Computed values

WC2 (P6222) by DFT (PBE) => electronic DOS in a window of about ±0.2 eV centered on the Fermi energy 0.317 states/eV per atom
Nb₃Hf₃C₄ (P3m1), under 16 GPa by DFT-LDA => electronic DOS in a window of about ±0.2 eV centered on the Fermi energy 0.533 states/eV per atom
Zr₂SbN₂ (I4/mmm), under 2 GPa by DFT-LDA => electronic DOS in a window of about ±0.2 eV centered on the Fermi energy 0.131 states/eV per atom
Ba₂SbI (P4/mmm), under biaxial strain of +1.6% in the (001) plane by revPBE+D3(BJ) (remark: doubtful) => electronic DOS in a window of about ±0.2 eV centered on the Fermi energy 0.081 states/eV per atom